## MgO (magnesium oxide) (Fm-3m, No. 225), B-vacancy pair (B_Mg–Va_O), charge +2, spin 1/2, about Cs symmetry, nucleus: Mg with 5 O at 2.03 to 2.21 Å, 3.05 Å from the atom with the most spin, mean of 2 alike
HSE06 results
²⁵Mg quadrupolar coupling constant C_Q: -6.58 MHz
quadrupole asymmetry parameter: 0.33
net unpaired spin inside the atomic Voronoi polyhedron: 0.146 electrons
local s-channel spin population (PAW-sphere projection): 0.007 electrons
integrated p spin density inside the atomic PAW sphere: 0.009 electrons
atomic d spin population ρ_d (PAW sphere): 0.004 electrons